According to r2SCAN+D4, AlH3Li4O2 (R-3m, #166) has a net magnetization of 0.00 Bohr magnetons per atom. At the HSE06 level, GaP3SnZn (Cm, #8) shows a net magnetization of 0.00 Bohr magnetons per atom. At the HSE06 level, orthorhombic Ga2Se3 shows a net magnetization of 0.00 Bohr magnetons per atom. At the r²SCAN level, Al2Au2Sr (P4/nmm, #129) shows a net magnetization of 0.00 Bohr magnetons per atom. At the r²SCAN level, BeGa2O4 (I-42d, #122) shows a net magnetization of 0.00 Bohr magnetons per atom. At the r²SCAN level, H4MgTi (P4/mmm, #123) shows a net magnetization of 0.00 Bohr magnetons per atom. According to r2SCAN+rVV10, NbS3 (Pnma) has a net magnetization of 0.00 Bohr magnetons per atom. At the r²SCAN level, CdInGaSe4 (I-4) shows a net magnetization of 0.00 Bohr magnetons per atom. At the r2SCAN+rVV10 level, BeBr3Na (C2/c, #15) shows a net magnetization of 0.00 Bohr magnetons per atom. At the HSE06 level, K3N8Nb4Rb (P-4, #81) shows a net magnetization of 0.00 Bohr magnetons per atom. At the r²SCAN level, Pb4B5P5O24 (C2) shows a net magnetization of 0.00 Bohr magnetons per atom. At the PBE level, Ba3Ge3La2 (P63/mcm, #193) shows a net magnetization of 0.00 Bohr magnetons per atom. At the r²SCAN level, Na2CaZrF8 (I-4) shows a net magnetization of 0.00 Bohr magnetons per atom. At the vdW-DF-cx level, FTl (P4/nmm, #129) shows a net magnetization of 0.00 Bohr magnetons per atom. According to r²SCAN, NNa (Immm, #71) has a net magnetization of 0.00 Bohr magnetons per atom. According to r2SCAN+rVV10, Cl4GdRb (P2/c, #13) (remark: the magnetic order is undecided) has a net magnetization of 0.00 Bohr magnetons per atom.